At the HSE06 level, monoclinic PdSiS3 [C2/m] (-2.25% uniaxial strain along [010], other dimensions held) shows a calculated Eg (direct) of 2.531 eV.

According to PBEsol, orthorhombic CaGaSi [Pmmm] has a formation energy from the elements of -0.49 eV per atom.

According to LDA, AlB2 [P6/mmm] has a volume per atom of 8.2 A^3/atom.

According to r2SCAN+D3(BJ)-ATM, tetragonal HfTiGe2O8 [I-4] (at 4 GPa) has a calculated band gap Eg of 3.07 eV.

According to PBEsol, Ge3SnTe4 [R-3m] (remark: doubtful: the gap is so narrow that the bands may be crossed or inverted) has a calculated Eg (direct) of 0.101 eV.

According to r2SCAN, trigonal Al3BAs3Sb [P3m1] (remark: doubtful: differences from other cells or methods may come from unequal k-meshes, smearings or other settings) has a softest optical mode frequency at q = 0 (negative if unstable) of 50.44 cm⁻¹.

At the M06-SX level, rhombohedral Be2Zn3Se4Te [R3m] shows a calculated band gap Eg of 2.67 eV.

At the r2SCAN+SOC level, orthorhombic Zr2PtPd [Amm2] shows a formation energy from the elements of -0.96 eV per atom.

According to rVV10, LuSbI6 [C2] (-1% biaxial strain in the (001) plane) has a volume per atom of 40.9 A^3/atom.

According to SevenNet-l3i5 (machine-learned potential), rhombohedral VRuCoSi3 [R3m] (at 6 GPa) (remark: without LO-TO splitting) has a maximum zone-center phonon frequency (no LO-TO splitting) of 355 cm⁻¹.

At the PBEsol level, La4CuZn [P4/mmm] shows a G_VRH of 21.02 GPa, a Young's modulus (Voigt–Reuss–Hill average) of 50.73 GPa, a stiffness matrix element C11 of 69.36 GPa, a stiffness matrix element C12 of 21.06 GPa, a stiffness matrix element C13 of 16.85 GPa and a stiffness matrix element C33 of 31.59 GPa.

At the r2SCAN level, trigonal Mg2Pd3Sb [P-3m1] (+1.2% biaxial strain in the (0001) plane) shows a unit-cell edge length a of 4.601 angstrom, a c lattice constant of 5.509 angstrom, a calculated density of 8.050 g/cm3, a mean nearest-neighbor separation of 2.732 angstrom, a distance from magnesium to the closest atom in its first coordination shell of 2.720 angstrom and a largest Mg–ligand distance in the first coordination shell of 3.249 angstrom.

At the PBEsol level, hexagonal cesium arsenate [P63] shows a conduction-band effective mass of 0.57 m0.

At the PET-OMat-S (machine-learned potential) level, cubic CaAlNi4 [F-43m] (on the lattice of CaMgNi4) shows a softest optical mode frequency at q = 0 (negative if unstable) of 111.4 cm⁻¹.

According to optB88-vdW, monoclinic LuScHf2Ge8 [Cm] has a formation energy from the elements of -0.48 eV per atom.

At the LDA+SOC level, hexagonal TiTaAlC [P-6m2] shows an electronic DOS in a window of about ±0.2 eV centered on the Fermi energy of 0.363 states/eV per atom.

At the PBEsol level, CuPt-type In0.5Al0.5P (-2% biaxial strain in the (0001) plane) shows a volume per atom of 22.2 A^3/atom.

At the HSE06 level, rhombohedral YCuOS [R-3m] (remark: doubtful: it includes the strain energy of another functional's geometry) shows a formation energy from the elements of -2.23 eV per atom.

According to PBEsol, CaRuIrAs2 [I-4m2] (remark: without LO-TO splitting) has a maximum zone-center phonon frequency (no LO-TO splitting) of 259 cm⁻¹.

According to r2SCAN+rVV10, tetragonal LaCdAsO [P4/nmm] (on the lattice of LaZnAsO) has a calculated Eg (direct) of 1.555 eV.

At the HSE06 level, hexagonal HfTi2 [P6/mmm] (remark: without LO-TO splitting) shows a maximum zone-center phonon frequency (no LO-TO splitting) of 189 cm⁻¹.

At the PET-OMat-S (machine-learned potential) level, CsNa2SbSeS3 [Cm] shows a speed of sound (shear waves, polycrystal) of 1.674 km s⁻¹ and a θD^el of 174.9 K.

At the WC level, orthorhombic Ca2RuIrGaSi [Pmm2] shows an electronic DOS in a window of about ±0.2 eV centered on the Fermi energy of 0.302 states/eV per atom.

At the HSE06 level, InSbO4 [I-4] shows a calculated band gap Eg of 4.06 eV.

According to PBEsol, monoclinic Sc3In3Ga2N8 [P2/m] (+2.4% biaxial strain in the (010) plane, other dimensions held) has a calculated band gap Eg of 0.97 eV.

At the r2SCAN+rVV10 level, hexagonal ordered Mo0.75W0.25Te2 [P-6m2] shows a frequency of the highest optical mode at Γ in the computed cell of 288.7 cm⁻¹ and a MoTe2–WTe2 mixing energy (P-6m2 endmembers as reference) of -1.032 meV/atom.

According to WC, rhombohedral BaVF6 [R-3m] has a magnetization M of 0.12 μB per atom.

At the LDA level, cubic BaSrAuAs [F-43m] shows a bulk modulus K of 50 GPa.

At the HSE06 level, CaPd2P4 [I4/mmm] shows a calculated band gap Eg of 0.00 eV.

At the PET-OMAD-S (machine-learned potential) level, CuIn2AsSe2 [I-4m2] shows an average lattice thermal conductivity at 300 K of 7.217 W/(m·K), an in-plane (⊥ c) lattice thermal conductivity at 300 K of 8.075 W/(m·K), a lattice thermal conductivity κL along c at 300 K of 5.500 W/(m·K) and a κl,avg (300 K, no isotope scattering) of 7.255 W/(m·K).

At the sX-LDA level, trigonal Hg2Cd4S3Se3 [P3m1] (on the lattice of Hg2Zn4S3Se3) shows a calculated band gap Eg of 1.00 eV.

According to HSE06, tetragonal barium oxide [P42/mnm] has a volume per atom of 27.1 A^3/atom.